Computed values

With MACE-MPA-0+D3(BJ) (machine-learned potential), we obtain for a neutral Sr vacancy in cubic SrTiO3 (Pm-3m) (35-atom cell, from the pure elements) a defect formation energy of 8.56 eV.
With LDA, we obtain for a neutral O-site vacancy in O3-NaCoO₂ (28-atom supercell, elemental reference states) (remark: doubtful: it includes the strain energy of another functional's geometry) a defect formation energy of 4.18 eV.
Calculations on a neutral Mo-on-Si antisite (next to 1 Mo, 5 Si and 4 W) in W2MoSi6 (Fmmm) (27-atom cell, from the pure elements) with PBEsol yield a defect formation energy of 3.74 eV.
With optB88-vdW, we obtain for neutral Li at an interstitial site in ordered Al₀.₂₅Ga₀.₇₅Sb (P-43m, #215) (32-atom supercell, elemental reference states) (remark: doubtful: it includes the strain energy of another functional's geometry) a defect formation energy of -0.01 eV.
Calculations on a neutral Cu-site vacancy in CuIn₂O₄ (I4₁/amd, #141) (28-atom supercell, elemental reference states) with PBEsol yield a defect formation energy of 2.99 eV.
With r2SCAN, we obtain for the neutral Ge self-interstitial in ordered Sn₀.₂₅Si₀.₂₅Ge₀.₅ (Pmn2₁, #31) (32-atom supercell, elemental reference states) a defect formation energy of 3.85 eV.
Calculations on a neutral Pd-site vacancy in C15 SrPd₂ (Pd-rich case, periodic cell with 24 atoms) with PBE yield a defect formation energy of 1.73 eV.
Calculations on a neutral Pt-site vacancy (site 2 of 3) in Pt₃S₂Se₄ (P3m1, #156) (36-atom supercell, elemental reference states) with LDA (remark: doubtful: it includes the strain energy of another functional's geometry) yield a defect formation energy of 2.88 eV.
With r2SCAN, we obtain for a neutral Mg antisite on the P site in MgPd₅P (P4/mmm, #123) (28-atom supercell, elemental reference states) a defect formation energy of 2.27 eV.
Calculations on neutral F at an interstitial site in rutile SnO₂ (Sn-rich case, periodic cell with 24 atoms) with SevenNet-l3i5 (machine-learned potential) yield a defect formation energy of 0.92 eV.
With r2SCAN, we obtain for a neutral Hf vacancy in Zr2HfSiO8 (Cmmm) (48-atom cell, from the pure elements) a defect formation energy of 15.72 eV.
Calculations on a neutral Sn-site vacancy (next to 2 Ge and 2 Si) in SnGe₃Si₃ (Imm2, #44) (28-atom supercell, elemental reference states) with PBE yield a defect formation energy of 2.45 eV.
Calculations on a neutral Cd vacancy (5-fold site) in Cd3SiO5 (P4/nmm) (36-atom cell, from the pure elements) with r2SCAN (remark: doubtful: it includes the strain energy of another functional's geometry) yield a defect formation energy of 5.77 eV.
Calculations on neutral O at an interstitial site in Na₂ThF₆ (P-62m, #189) (27-atom supercell, elemental reference states) with MACE-MPA-0 (machine-learned potential) yield a defect formation energy of 2.23 eV.
Calculations on a neutral W-site vacancy in WTiO₄ (P-42₁m, #113) (24-atom supercell, elemental reference states) with LAK (remark: doubtful: it includes the strain energy of another functional's geometry) yield a defect formation energy of 0.45 eV.
Calculations on a neutral Li interstitial in SiC (I-4m2) (under +1% of biaxial strain in the (001) plane, 32-atom cell, Si-rich) with PBEsol (remark: doubtful: it includes the strain energy of another functional's geometry) yield a defect formation energy of 1.69 eV.
Calculations on a neutral N-site vacancy (next to 3 Ge) in ordered Ge₁.₅Si₁.₅N₄ (P-6, #174) (28-atom supercell, elemental reference states) with PBE (remark: doubtful: it includes the strain energy of another functional's geometry) yield a defect formation energy of 2.50 eV.
Calculations on a neutral Zn-site vacancy in ZnSiAs₂ (I2₁2₁2₁, #24) (-1% biaxial strain in the (100) plane of the ordered structure, 32-atom supercell, referenced to the pure elements) with PBE (remark: doubtful: it includes the strain energy of another functional's geometry) yield a defect formation energy of 1.78 eV.
With AM05, we obtain for a neutral N interstitial in GaAlN2 (P3m1) (48-atom cell, from the pure elements) (remark: doubtful: it includes the strain energy of another functional's geometry) a defect formation energy of 4.58 eV.
Calculations on a neutral Si vacancy (next to 3 Ge and 1 Si) in SnGe2Si2 (Cm) (30-atom cell, from the pure elements) with MACE-MPA-0 (machine-learned potential) yield a defect formation energy of 1.21 eV.
Calculations on a neutral Al-on-Ga antisite (site 1 of 3) in Ru6Ga5Al (Pmmm) (24-atom cell, from the pure elements) with PBE yield a defect formation energy of -0.76 eV.
Calculations on a neutral Pd antisite on the Fe site in L12 Pd₃Fe (Pm-3m, #221) (Fe-rich case, periodic cell with 32 atoms) with SevenNet-l3i5 (machine-learned potential) yield a defect formation energy of 0.98 eV.
Calculations on a neutral Li-site vacancy in LiPd (P-6m2, #187) (Li-rich case, periodic cell with 36 atoms) with PBEsol yield a defect formation energy of 1.15 eV.
Calculations on a neutral Cl-site vacancy in CaFCl (P4/nmm, #129) ((001) biaxial strain ε = +0.75%, 24-atom cell, relative to the pure elements) with LDA yield a defect formation energy of 4.85 eV.
With PBE, we obtain for a neutral Te-site vacancy (site 4 of 5) in ordered Mg₀.₂Zn₀.₈Te (Cm, #8) (30-atom supercell, elemental reference states) (remark: doubtful: it includes the strain energy of another functional's geometry) a defect formation energy of 2.69 eV.
With PBE, we obtain for a neutral S-site vacancy (next to 3 Sn) in ZrSn₃S₈ (R-3m, #166) (24-atom supercell, elemental reference states) a defect formation energy of 0.94 eV.
With PBE, we obtain for neutral Cu at an interstitial site in ordered Hg₀.₅Zn₀.₅S (P6₃mc, #186) (32-atom supercell, elemental reference states) (remark: doubtful: it includes the strain energy of another functional's geometry) a defect formation energy of 1.80 eV.
With PBEsol+D3, we obtain for a neutral S-site vacancy in demicheleite-(Cl) (BiSCl) (Pnma, #62) (24-atom supercell, elemental reference states) (remark: doubtful: it includes the strain energy of another functional's geometry) a defect formation energy of 1.88 eV.
With MACE-MPA-0 (machine-learned potential), we obtain for neutral H at an interstitial site in rock-salt TaC (Fm-3m, #225) (Ta-rich case, periodic cell with 32 atoms) a defect formation energy of 1.65 eV.
With SevenNet-0 (machine-learned potential), we obtain for a neutral O-site vacancy (site 1 of 4) in MgZn₅O₆ (R3, #146) (24-atom supercell, elemental reference states) a defect formation energy of 5.01 eV.
Calculations on a neutral C-site vacancy in Zr₄ZnGeC₂ (P-6m2, #187) (32-atom supercell, elemental reference states) with MACE-MPA-0 (machine-learned potential) yield a defect formation energy of 2.75 eV.
With PET-MAD-S 1.6+D3(BJ) (machine-learned potential), we obtain for a neutral single vacancy (7-fold site) in α-rhombohedral B (48-atom supercell, elemental reference states) a defect formation energy of 2.96 eV.